| Formula | System | Method | Remark | Indium-115 quadrupolar coupling C_Q [MHz] | Asymmetry η_Q of the quadrupole coupling tensor |
|---|---|---|---|---|---|
| am-InGaZnO₄ | In atom (bonded to 6 O; to 5 O without the defect; 3.92 Å from the defect) at an O vacancy (charge +2; the missing O was bonded to 2 Ga and 1 Zn; nearest metals Ga at 2.1 Å, Zn at 2.2 Å, Ga at 2.6 Å, Zn at 3.0 Å and In at 3.2 Å) | r²SCAN | such values missed their lab check, which had only other elements; a learned potential made the glass | 150 | 0.28 |
| am-In₂O₃ | In atom (bonded to 5 O and 1 H; to 5 O without the defect; 2.00 Å from the defect) at interstitial H (charge -1; as H on metal; nearest metals In at 1.7 Å, In at 2.0 Å, In at 3.0 Å, In at 3.1 Å and In at 3.1 Å) | r²SCAN | such values missed their lab check, which had only other elements; a learned potential made the glass; usually not the lowest form at this charge; includes a lasting rearrangement of the glass | 191 | 0.38 |